Calculated properties

| Compound | Space group | System | Functional | Remark | Result |
|---|---|---|---|---|---|
| tetragonal TiV3(100) | #129 | 4.5 Å thin film | r²SCAN+rVV10 | - | surface energy σ 2.57 J/m^2 |
| rhombohedral Sn2Si7C | #160 | - | SOGGA | doubtful: it includes the strain energy of another functional's geometry | E_form 0.23 eV/atom |
| V2Fe3Si | P63/mmc | - | vdW-DF2 | - | N(E) within ~0.4 eV of EF 1.230 states/eV per atom; spin polarization ratio near the Fermi energy 2.47 %; largest local magnetic moment (spin contribution) 1.403 μ_B |
| trigonal Ru5Ni3(11-20) | #156 | 6.6 Å thin film | hybrid DFT (HSE06) | - | theoretical bandgap 0.00 eV |
| orthorhombic La5Ir2Sb | #69 | - | hybrid DFT (HSE06) | - | N(E) within ~0.4 eV of EF 0.721 states/eV per atom |
| Zr2InN | P63/mmc | Bi substituting for In, 1 in 8 | SG4 | - | N(E) within ~0.4 eV of EF 0.425 states/eV per atom |
| tetragonal Ba3Mg2Zn | #123 | - | DFT (PBEsol) | - | C33 27.99 GPa; C44 19.30 GPa; Poisson's ratio from the Hill-averaged bulk and shear moduli 0.251; aggregate compressional wave velocity VP 2.982 km s⁻¹; transverse wave speed cT in a polycrystalline solid 1.719 km s⁻¹; θD from elastic constants 171.5 K |
| trigonal ordered Ga0.75Al0.25P0.5Sb0.5 | #156 | - | DFT (PBEsol) | - | θD from elastic constants 314.5 K |
| half-Heusler HfIrSb | - | niobium atom occupying a hafnium lattice site, substituted fraction x = 1/16 | DFT (LDA) | doubtful: it includes the strain energy of another functional's geometry | ΔE_sub 2.17 eV |
| La3SnSb2 | Immm | (010) surface, 9.7 Å film | PET-MAD-S 1.6 (machine-learned potential) | - | surface energy σ 0.54 J/m^2 |
| orthorhombic W5Ag | #65 | - | hybrid DFT (HSE06) | doubtful: it includes the strain energy of another functional's geometry | E_form 0.53 eV/atom |
| hexagonal Y3NiGa3Si2(10-10) | #189 | 17.6 Å thin film | DFT (PBEsol) | - | theoretical bandgap 0.00 eV |
| Au3Cu | C2/m | - | DFT (LDA) | - | N(E) within ~0.4 eV of EF 0.257 states/eV per atom |
| tetragonal ordered ScTe0.5Se0.5 | #123 | - | rMS-RPBEl | - | atomic volume 23.4 Å^3/atom |
| orthorhombic MnFe3B4 | #25 | - | PBEsol+DMFT | - | largest persistent d-electron local moment in the paramagnet 1.358 μ_B; largest equal-time local magnetic moment of any d shell 2.285 μ_B |
| rhombohedral Fe3Co2Ni2(11-20) | #160 | 6.2 Å thin film | DFT (PBEsol) | - | net magnetic moment μ 1.86 Bohr magnetons per atom |